Calculations on LaScSi3 [Cmcm] with DFT (r2SCAN) yield a line resistivity at 8 nm linewidth and 300 K (square cross-section, r2SCAN) of 37.9 μΩ-cm.
Calculations on Y3ZrN4 [Cmmm] with DFT (r2SCAN) yield a line resistivity at 8 nm linewidth and 300 K (square cross-section, r2SCAN) of 34.1 μΩ-cm.
With DFT (r2SCAN), we obtain for Hf4C3N [C2/m] a line resistivity at 8 nm linewidth and 300 K (square cross-section, r2SCAN) of 30.4 μΩ-cm.
Calculations on NiPd2Te2 [Ibam] with DFT (r2SCAN) yield a line resistivity at 8 nm linewidth and 300 K (square cross-section, r2SCAN) of 47.9 μΩ-cm.
With DFT (r2SCAN), we obtain for Sn4As3 [R-3m] a line resistivity at 8 nm linewidth and 300 K (square cross-section, r2SCAN) of 35.3 μΩ-cm.
Calculations on Hf6C5 [C2/m] with DFT (r2SCAN) yield a line resistivity at 8 nm linewidth and 300 K (square cross-section, r2SCAN) of 29.6 μΩ-cm.
With DFT (r2SCAN), we obtain for HfNb3C4 [C2/m] a line resistivity at 8 nm linewidth and 300 K (square cross-section, r2SCAN) of 37.9 μΩ-cm.
With DFT (r2SCAN), we obtain for CaTaN2 [R-3m] a line resistivity at 8 nm linewidth and 300 K (square cross-section, r2SCAN) of 63.7 μΩ-cm.
With DFT (r2SCAN), we obtain for ZrTa2C3 [P-3m1] a line resistivity at 8 nm linewidth and 300 K (square cross-section, r2SCAN) of 34.5 μΩ-cm.
With DFT (r2SCAN), we obtain for YZr3N4 [Cmmm] a line resistivity at 8 nm linewidth and 300 K (square cross-section, r2SCAN) of 26.4 μΩ-cm.
Calculations on NaCaIn4 [P-6m2] with DFT (r2SCAN) yield a line resistivity at 8 nm linewidth and 300 K (square cross-section, r2SCAN) of 36.1 μΩ-cm.
With DFT (r2SCAN), we obtain for rocksalt zirconium nitride a line resistivity at 8 nm linewidth and 300 K (square cross-section, r2SCAN) of 20.8 μΩ-cm.
Calculations on Sr2ZnGeSi2 [Pmm2] with DFT (r2SCAN) yield a line resistivity at 8 nm linewidth and 300 K (square cross-section, r2SCAN) of 37.8 μΩ-cm.
With DFT (r2SCAN), we obtain for Y4AgIn3 [Im-3m] a line resistivity at 8 nm linewidth and 300 K (square cross-section, r2SCAN) of 69.0 μΩ-cm.
With DFT (r2SCAN), we obtain for SrTa2Os2 [I4/mmm] a line resistivity at 8 nm linewidth and 300 K (square cross-section, r2SCAN) of 53.0 μΩ-cm.
Calculations on V2BC [Cmcm] with DFT (r2SCAN) yield a line resistivity at 8 nm linewidth and 300 K (square cross-section, r2SCAN) of 33.1 μΩ-cm.